r²SCAN+rVV10 run on Sr11P10 (space group Immm, no. 71) finished: electron m* (∥ b) = 0.39 m₀, electron mass parallel to the a-axis = 0.80 m₀
r2SCAN meta-GGA run on Th2S5 (space group Pbcn) finished: m_e*[001] = 0.43 m₀, electron mass parallel to the a-axis = 0.43 m₀, electron m* (∥ b) = 7.2 m₀